1. Mn₂FeSn (110) surface (space group Imm2, No. 44): r²SCAN surface energy 1.35 J m-2
2. strontium boride (SrB₆) (space group Pm3̄m, No. 221), (211) facet: r²SCAN surface energy 2.40 J m-2
3. KInSe2 (space group I-42d), (110) surface: r²SCAN+rVV10 surface energy 0.45 J m-2
4. CrB-type HfPt (111) surface: r²SCAN surface energy 1.73 J m-2